Computed values

With PBEsol, we obtain for FeSnNi6 (P4/mmm) an average volume per atom of 11.5 Å³/atom.
With PET-OMAD-S (machine-learned potential), we obtain for Mg2S5Zn3 (I-4m2, tetragonal) a heat of formation of -1.05 eV per atom.
With HSE06, we obtain for AlAs4In5Sb2 (Pmm2, orthorhombic) (+1.8% [010]/[100] shear strain) a theoretical minimum direct band gap of 0.256 eV.
With r²SCAN, we obtain for Zr2Nb2Ta4SiGe3 (I4mm) (+0.8% uniaxial strain along [001]) a mean transverse normal strain of -0.165 %.